First-principles data

Q: What does PBEsol give for B1 lithium chloride ((110) in-plane biaxial strain of +3%) (remark: doubtful)?
A: The directionally averaged hole effective mass (harmonic mean) is 1.102 m0.

Task: estimate the GFN1-xTB (tight binding) result for WMoSSe$_{3}$ (P3m1, No. 156) ((0001) in-plane biaxial strain of -3%) (remark: doubtful).
Answer: directionally averaged hole effective mass (harmonic mean) 0.961 m0

Q: What does PBE give for MoCo (R-3m, No. 166) (remark: not the ground state)?
A: The density of states N(E) averaged over approximately E$_{F}$ ± 0.2 eV is 1.242 states/eV per atom, the average electron speed at the Fermi level is 4.144 10⁵ m/s, the spin polarisation in the vicinity of the Fermi level is -8.29 %, the highest spin moment of any atom is 0.641 μ_B and the energy relative to the P4/mmm phase is 135.0 meV atom⁻¹.

Q: What does MACE-MPA-0 (machine-learned potential) give for In$_{3}$N$_{2}$Sb (Imm2, No. 44)?
A: The heat of formation is 0.14 eV/atom.